DFT results

compound, symmetry, system, functional, remark, result
Hf5CN4, C2/m, "(110) surface, 9.1 Å film", DFT-r2SCAN, -, mean distance to the nearest neighbour 2.146 Å; distance between the film's outermost nuclei 8.119 Å; shortest distance between two atoms 2.009 Å
Sn4GeS4Se6, Cm, "sheet, 2-layer", r2SCAN+D3(BJ), -, mean distance to the nearest neighbour 2.581 Å; height between the outermost atoms 9.446 Å; mean spacing of the layers 6.151 Å
LaPdNiGe2, P4/nmm, "(100) surface, 8.4 Å film", DFT-r2SCAN, -, mean distance to the nearest neighbour 2.548 Å; distance between the film's outermost nuclei 6.600 Å; shortest distance between two atoms 2.342 Å
ScGeTaO6(100), P42nm, 9.3 Å slab, DFT-HSE06, -, mean distance to the nearest neighbour 1.869 Å; distance between the film's outermost nuclei 9.102 Å; shortest distance between two atoms 1.740 Å
Ti2Si, P-62m, "(10-10) surface, 5.9 Å film", DFT-r2SCAN, -, mean distance to the nearest neighbour 2.567 Å; distance between the film's outermost nuclei 4.351 Å; shortest distance between two atoms 2.510 Å
AlSiO3(10-10), P-31m, 8.2 Å slab, DFT-HSE06, -, mean distance to the nearest neighbour 1.692 Å; distance between the film's outermost nuclei 6.834 Å; shortest distance between two atoms 1.641 Å
HfCo6Zn5(010), Cmmm, 6.1 Å slab, DFT-PBEsol, -, mean distance to the nearest neighbour 2.450 Å; distance between the film's outermost nuclei 4.248 Å; shortest distance between two atoms 2.415 Å
Sr2ZnO2I2, I4/mmm, "sheet, 3-layer", HSE06+D3, -, mean distance to the nearest neighbour 2.562 Å; height between the outermost atoms 25.92 Å; mean spacing of the layers 9.680 Å
GaAl3N3As, P3m1, "(11-20) surface, 4.9 Å film", DFT-r2SCAN, -, mean distance to the nearest neighbour 1.916 Å; distance between the film's outermost nuclei 4.650 Å; shortest distance between two atoms 1.795 Å
Ti4RhAg, P4/mmm, "(110) surface, 4.2 Å film", DFT-r2SCAN, -, mean distance to the nearest neighbour 2.596 Å; distance between the film's outermost nuclei 2.052 Å; shortest distance between two atoms 2.513 Å
CaZnOS, P63mc, "(11-20) surface, 9.3 Å film", DFT-HSE06, -, mean distance to the nearest neighbour 2.061 Å; distance between the film's outermost nuclei 7.807 Å; shortest distance between two atoms 1.827 Å
ZrTiMn4(10-10), P-3m1, 4.1 Å slab, DFT-PBEsol, "doubtful: the cells may be in different spin or electronic states, so their differences needn't come from the stated change", mean distance to the nearest neighbour 2.395 Å; shortest distance between two atoms 2.127 Å
ScAuGa, P63/mmc, "(11-20) surface, 6.6 Å film", DFT-r2SCAN, -, mean distance to the nearest neighbour 2.678 Å; distance between the film's outermost nuclei 4.896 Å; shortest distance between two atoms 2.551 Å
Pt8Ge(001), I4/mmm, 4.0 Å slab, DFT-r2SCAN, -, mean distance to the nearest neighbour 2.689 Å; distance between the film's outermost nuclei 2.143 Å; shortest distance between two atoms 2.677 Å
YbPtGe(001), Pnma, 7.4 Å slab, DFT-r2SCAN, -, mean distance to the nearest neighbour 2.657 Å; distance between the film's outermost nuclei 6.532 Å; shortest distance between two atoms 2.471 Å
AlB2-type CrB2, P6/mmm, "(10-11) surface, 5.8 Å film", DFT-PBEsol, -, mean distance to the nearest neighbour 1.831 Å; distance between the film's outermost nuclei 4.387 Å; shortest distance between two atoms 1.659 Å